Computed values

* MoTiSiC3 (space group P3m1): r2SCAN crystallographic density D_x 4.762 g/cm³, mean nearest-neighbour distance 1.951 angstrom, cell length a 3.178 angstrom, c lattice constant 8.289 angstrom, mean bond length between the Mo site and its 4 nearest neighbours 2.029 angstrom
* C16H4F6P2Se2 (space group P-1): r2SCAN+D3(BJ) mean atomic volume 13 Å^3/atom
* YPt2Ge2 (space group #129): HISS+SOC calculated E_gap 0.0 eV
* SrRh6Sn3Bi (space group #187): PBEsol near-Fermi-level density of states (DOS, window half-width ≈ 0.4 eV) 0.477 states/eV per atom
* NbCo2Pt (space group #123): optB86b-vdW+SOC calculated E_gap 0.0 eV
* FeIr3Ni2 (space group #65): LDA net spin moment 0.5 μB per atom
* C4H8N10O8 (space group #2), (001) in-plane biaxial strain of +1.5%: r2SCAN (remark: doubtful) hole effective mass m_h* harmonically averaged over directions 6.375 m0
* Cd3ZnHg2O6 (space group #12), ordered C2/m structure with 33% unlike-atom pairs: PBEsol total energy with respect to the C2/m configuration with 67% unlike-atom pairs -17.54 meV/atom
* Al3NiS6 (space group R-3): PET-OMat-S (machine-learned potential) softest optical mode frequency at q = 0 (negative if unstable) 155.3 cm^-1
* EuHg (space group #221), relaxed from Pnma: r2SCAN heat of formation -0.6 eV per atom
* Ca2I3Br (space group #164): PBEsol (remark: without LO-TO splitting) highest optical phonon frequency at Γ 153 cm^-1
* Ba2SrI6 (space group #189): DD-RSH-CAM calculated E_g (direct) 4.462 eV